Calculated properties

[LAK on r2SCAN geometries] amorphous InGaZnO4, O atom (neighbours Ga at 1.85 Å (which has 5 O), Zn at 2.02 Å (4 O), In at 2.09 Å (4 O); 3.32 Å from the defect) at an O vacancy holding two H (charge 0; as two H on metals; the missing O was bonded to 2 In and 1 Ga; nearest metals In at 2.0 Å, Ga at 2.0 Å, In at 2.9 Å, Ga at 3.6 Å and Ga at 3.9 Å) (remark: such values missed their lab check; a learned potential made the glass; includes a lasting rearrangement of the glass): ¹⁷O C_Q = 4.89 MHz, η (EFG) = 0.57